CoNiCu3Al5 (space group Cm, #8) by DFT-r2SCAN -> Co-site bond length averaged over the 11 nearest neighbours 2.519 Å